DFT results

Q: What does DFT-r2SCAN give for NiRu₂IrAl₄ [R-3m, #166]?
A: The density of electronic states at εF is 0.17 per eV per atom.

Q: What does r²SCAN+U give for CsBa₂NpO₅ [Immm, #71]?
A: The total magnetic moment per atom is 0.0 μB/atom.

Task: estimate the DFT-HSE06 result for MnTiO₄ [I-4m2, #119].
Answer: calculated direct band gap 1.84 eV

Q: What does r²SCAN+rVV10 give for In₄GaBi₂ [Cmmm, #65]?
A: The mean Bader charge on indium atoms is 0.11 e, the mean Bader charge on gallium atoms is -0.03 e and the mean Bader charge on bismuth atoms is -0.20 e.